Simulation summary

When antimony on the niobium site (8-fold site) in gamma-Nb5Si3 (site fraction 1/20) is calculated with PET-OMat-S (machine-learned potential), the substitution energy is 3.03 eV.
We ran r2SCAN meta-GGA on hafnium on the copper site in chalcopyrite CuInS2 (site fraction 1/8) and found that its total spin magnetic moment of the cell is 0.926 Bohr magnetons and its highest spin magnetic moment among all atomic sites is 0.300 Bohr magnetons.
We ran HSE06 hybrid DFT on intermetallic Mg9Zr3Zn2Cu22 in No. 157 (distant dopant pair) and found that its electronic density of states near the Fermi level (within about 0.4 eV) is 0.335 states/eV per atom.
We ran HSE12s on an intermetallic LaAg2Al2(100) slab in No. 139 (9.0 Å thick layer) and found that its theoretical band gap is 0.00 eV.
When a RuPS(001) slab in No. 14 (10.8 Å thick layer) is calculated with DFT (PBEsol), the ⟨dNN⟩ is 2.207 angstrom, the film thickness t from the outermost nuclear positions is 8.892 angstrom and the minimum interatomic distance is 2.179 angstrom.
We ran HSE06 hybrid DFT on intermetallic La2Pd2ZnSn in No. 26 and found that its volume per atom is 23.2 Å^3/atom.
When neutral phosphorus on the gallium site (site 1 of 2) in indium gallium aluminum phosphide InGa2AlP4 in No. 38 (32-atom simulation cell) is calculated with PBEsol+D3(BJ) (remark: doubtful), the total spin magnetic moment of the cell is 0.211 Bohr magnetons and the highest spin magnetic moment among all atomic sites is 0.034 Bohr magnetons.
When RhAsSe in No. 198 is calculated with DFT (PBEsol), the volume per atom is 17.3 Å^3/atom.
When an antifluorite Li2O(311) slab (13.8 Å thick layer) is calculated with r2SCAN+D3(BJ)-ATM, the surface formation energy is 1.93 J/m².
When bismuth on the ruthenium site in potassium scandium ruthenium oxide KScRu2O6 in No. 44 (site fraction 1/6) is calculated with r2SCAN meta-GGA, the lattice parameter a is 5.684 angstrom, the unit-cell edge length b is 7.701 angstrom, the cell length c is 5.480 angstrom, the average distance from the dopant site to its 6 nearest neighbors is 2.258 angstrom and the atomic volume change ΔΩ/Ω0 is 5.629 %.
We ran r2SCAN meta-GGA on the (100) surface of Fe3Ir8 in C2/m (12.2 Å film) and found that its electronic density of states near the Fermi level (within about 0.2 eV) is 0.868 states/eV per atom, its DOS spin polarization near EF is 0.99 % and its highest spin magnetic moment among all atomic sites is 3.198 Bohr magnetons.
We ran r2SCAN+SOC on an intermetallic SrLaAgIn(110) slab in No. 216 (8.2 Å thick layer) (remark: doubtful: it includes the strain energy of another functional's geometry) and found that its surface formation energy is 0.69 J/m².